[MS-B86bl] PdZnO2 in R-3m: near-Fermi-level density of states (DOS, window half-width ≈ 0.4 eV) = 0.606 states/eV per atom
[SevenNet-0 (machine-learned potential)] ZrCrV4C2 in C2/m, 2 + 2 superlattice: B0 = 202 GPa
[DFT (PBEsol)] Y2RuZnB in P4/mmm: calculated band gap = 0.00 eV
[AM05] HfInN2 in P4/mmm, (1+1) SL: near-Fermi-level density of states (DOS, window half-width ≈ 0.4 eV) = 0.275 states/eV per atom
[DFT (PBEsol)] Ca2SiGeO6 in R-3m, (2+2) SL: E_f = -2.65 eV atom⁻¹
[r2SCAN+rVV10] SnZnS2, atomically thin sheet, two stacked monolayers, same orientation, sulfur over hollow sites (remark: doubtful): electron work function = 3.32 eV
[PBE0] CaMnO2 in P4/mmm, (1+1) SL (remark: not the ground state): calculated band gap = 2.76 eV
[AM05] Y2Ag2SiGe in P-6m2, 1 + 1 superlattice: near-Fermi-level density of states (DOS, window half-width ≈ 0.4 eV) = 0.391 states/eV per atom
[HSE06 hybrid DFT] CoAu2Ni2 in I4mm: near-Fermi-level density of states (DOS, window half-width ≈ 0.4 eV) = 0.242 states/eV per atom, electron spin polarization in an energy window around EF = -22.43 %, maximum spin magnetic moment on a single atom = 1.909 μB
[r2SCAN meta-GGA] AgAuIn4 in P-6m2, (1+1) SL: E_f = -0.07 eV atom⁻¹
[EAM (force field)] ordered NiZr0.5Ti0.5 in P-1, (4+4) SL (remark: doubtful: it relaxed to a cell whose proportions differ from the given one's by over 8%): G_VRH = 41.44 GPa, Hill Young's modulus EH = 111.8 GPa, Poisson's ratio (Voigt–Reuss–Hill average) = 0.348, isotropic aggregate VP = 5.020 km s⁻¹, shear sound speed (polycrystalline) = 2.420 km s⁻¹, elastic Debye temperature θD = 328.1 K
[PBEsol+DMFT] VMo2Si3C6 in P3m1: calculated band gap = 0.00 eV
[DFT-LDA] Sc2Os3Co in R-3m (remark: doubtful: it includes the strain energy of another functional's geometry): E_f = -0.37 eV atom⁻¹
[SevenNet-0 (machine-learned potential)] Zr6Ga2CN in Amm2, (2+2) SL: G_VRH = 37.29 GPa, Hill Young's modulus EH = 101.2 GPa, Poisson's ratio (Voigt–Reuss–Hill average) = 0.357, isotropic aggregate VP = 4.999 km s⁻¹, shear sound speed (polycrystalline) = 2.358 km s⁻¹, elastic Debye temperature θD = 303.4 K
[r2SCAN meta-GGA] Sc2IrNi in Fm-3m: average volume per atom = 16.2 Å3/atom
[optPBE-vdW] Sc4AuAg2Cd in R-3m: near-Fermi-level density of states (DOS, window half-width ≈ 0.4 eV) = 1.015 states/eV per atom
[rev-vdW-DF2] SnO in Pbcm: calculated band gap = 1.67 eV; vs measured: SnO (P4/nmm): band gap 0.7 eV (indirect, optical absorption)
[OFR2] VNiGe in P-6m2 (remark: doubtful: it includes the strain energy of another functional's geometry): E_f = -0.26 eV atom⁻¹
[r2SCAN meta-GGA] ordered Hf0.5Ti0.5Ag in Pmm2, (3+3) SL: ρ_calc = 10.16 g/cm3, mean nearest-neighbor separation = 2.823 Å, unit-cell parameter a = 3.331 Å, b = 10.01 Å, c lattice constant = 6.505 Å, mean bond length at the Ti site for 12-fold coordination = 2.979 Å
[MACE-MPA-0 (machine-learned potential)] CrRh3Zn2 in P4/mmm: G_VRH = 58.76 GPa, Hill Young's modulus EH = 157.9 GPa, C11 = 204.9 GPa, C12 = 151.0 GPa, C13 = 152.3 GPa, C33 = 193.2 GPa
[SOGGA] BaMgSbH in P4/nmm: average volume per atom = 23.9 Å3/atom
[LAK] Zr2HfGeO8 in I-4, 1 + 1 superlattice: strong optical absorption onset E_onset at 10 μm⁻¹ = 5.150 eV, power reflection coefficient at 589 nm = 13.47 %, refractive index at a wavelength of 589 nm = 2.160, imaginary refractive index (589 nm) = 0.000, refractive index at a wavelength of 193 nm = 2.712, imaginary refractive index (193 nm) = 0.865
[MS0] Pt2CoNi2Al3 in R3m (remark: doubtful: it includes the strain energy of another functional's geometry): E_f = -0.67 eV atom⁻¹
[DFT-LDA] rock-salt HgTe in Fm-3m: near-Fermi-level density of states (DOS, window half-width ≈ 0.4 eV) = 0.501 states/eV per atom
[PET-OMat-S (machine-learned potential)] Sr6SeTeS4 in C2: E_f = -2.04 eV atom⁻¹
[DFT (PBEsol)] FeCoNi2 in P4/mmm: near-Fermi-level density of states (DOS, window half-width ≈ 0.4 eV) = 0.851 states/eV per atom, electron spin polarization in an energy window around EF = -45.75 %, maximum spin magnetic moment on a single atom = 2.691 μB, magnetocrystalline anisotropy energy (positive for an easy axis) = 0.018 meV per atom, K_MCA (> 0 for an easy axis) = 0.272 MJ/m³, orbital moment of the most magnetic element = 0.051 μB; vs measured: Fe0.25Co0.25Ni0.5 (alloy, Fm-3m): magnetic anisotropy constant 0.0004 MJ/m³ (293 K, K1; composition in %)
[DSH] Ga2S2Te in I4_1md: calculated band gap = 3.49 eV
[DFT (PBEsol)] Co2ZrSi2 in I4/mmm: average volume per atom = 13.2 Å3/atom
[MACE-MPA-0 (machine-learned potential)] CrFePt2 in Pmm2 (remark: not the ground state): B0 = 181 GPa
[DFT (PBEsol)] L12 TiPd3 in Pm-3m: near-Fermi-level density of states (DOS, window half-width ≈ 0.4 eV) = 0.865 states/eV per atom
[DFT (PBEsol)] Ba2Cd in I4/mmm: E_f = -0.23 eV atom⁻¹
[MACE-MPA-0 (machine-learned potential)] Co3Ru3Al5Ge in Cmm2, 1 + 1 superlattice: E_f = -0.57 eV atom⁻¹